First-principles data

N3 Si1 Ti4 in P6_3/mmc by r2SCAN meta-GGA -> G-modulus 151 GPa, modulus of elasticity 371 GPa
MoHg7P13 in P-3 by HSE06 hybrid DFT -> calculated bandgap 0.60 eV
Bi2 C2 K2 Na2 O13 Si2 in C2 by r2SCAN+rVV10 -> net magnetization 0.00 μ_B/atom
Zn5Sb4O15 in P3c1 by r2SCAN meta-GGA -> G-modulus 76 GPa, modulus of elasticity 201 GPa
La2 Pt1 Si2 in C2/m by r2SCAN meta-GGA -> E_form -1.06 eV per atom
Zn8(NH2)3(OH)2F11 in P1 by HSE06 hybrid DFT -> calculated bandgap 4.88 eV
Ge7 Pd16 Sc6 in Fm-3m by r2SCAN meta-GGA -> E_form -0.78 eV per atom
Ba1 Bi1 Br2 I1 Sr2 in P4/mmm by HSE06 hybrid DFT -> calculated smallest direct band-gap energy Eg,dir 1.50 eV, calculated band gap with SOC 1.17 eV, D_calc 4.47 g/cm3, decomposition energy (negative if stable) 55 meV per atom
Na1 Pt1 in P-6m2, face: (0 0 1) by r2SCAN meta-GGA (remark: with most of the surface rearranged) -> relative area of the {0001} form in the equilibrium morphology 10 %
Ca5 In2 Pb13 in P4/m, (001) slab by r2SCAN meta-GGA -> γ_surf 0.51 J m-2
FeSi-type RuSi in P213, (210) surface by r2SCAN meta-GGA -> γ_surf 2.33 J m-2
Ra4Nb6O13 in I4/mmm by r2SCAN meta-GGA -> atomic volume 14.8 Å3/atom
CaThN2 in R-3m by HSE06 hybrid DFT -> Nv*K* for holes (HSE06) 4.2, smallest eigenvalue of the HSE06 hole effective mass tensor 0.70 mₑ, largest principal hole effective mass (HSE06) 6.76 mₑ, min[E_VB1(k) − E_VB2(k)] for the top two valence bands near the VBM (HSE06) 0.36 eV, assured hole Fermi surface complexity factor (HSE06) 4.2, assured valence-band density of states effective mass at the HSE06 level 2.58 mₑ
rock-salt stannous telluride by r2SCAN+rVV10 -> Wulff-shape surface energy Σγ_hkl A_hkl/ΣA_hkl 0.38 J m-2, flatness of the crystal's equilibrium form 1, Wulff shape elongation 1, sphericity Ψ of the equilibrium particle shape 0.97, formation energy of a 5 nm nanoparticle -0.191 eV per atom
alpha-anhydrous cadmium sulfate in Pmn2_1 by HSE06 hybrid DFT -> calculated smallest direct band-gap energy Eg,dir 5.70 eV, calculated band gap with SOC 5.33 eV
ordered AcAs0.2P0.8 in P6_3/mmc by r2SCAN+rVV10 -> net magnetization 0.00 μ_B/atom